Simulation summary

r2SCAN+D3(BJ)-ATM gives Na at the K position in Cs₂KRhF₆ [Fm3̄m] (1 in 4) a theoretical largest spacing between adjacent energy levels near the Fermi level of 2.363 eV and a theoretical gap between the highest occupied and lowest unoccupied levels of 2.363 eV. PBEsol gives Bi at the Se position in Hf₂N₂Se [Immm] (1 in 5) (remark: doubtful) a theoretical largest spacing between adjacent energy levels near the Fermi level of 0.666 eV. HSE06 predicts that Mg₂Ge₂PAs₃ [C2] has a theoretical largest spacing between adjacent energy levels near the Fermi level of 1.799 eV and a theoretical gap between the highest occupied and lowest unoccupied levels of 1.799 eV. HSE12 predicts that Cr at the Co position (site 2 of 2) in Co₂B₂O₅ (cobalt pyroborate) [P1̄] (1 in 8) has a theoretical largest spacing between adjacent energy levels near the Fermi level of 1.978 eV, a theoretical gap between the highest occupied and lowest unoccupied levels of 1.978 eV, a total spin moment per cell of 23 Bohr magnetons and a max. atomic spin moment ms of 2.717 Bohr magnetons.